Simulation summary

With HSE06 at r2SCAN's lattice, we obtain for N on Se's site next to a vacancy of Se in zinc-blende ZnSe (F-43m) (charge +1, Cs symmetry) (remark: the structure may be metastable in r2SCAN) a mean distance from N to 4 Zn neighbours (for the defect's N, 64-site cell, one k-point) of 1.957 Å.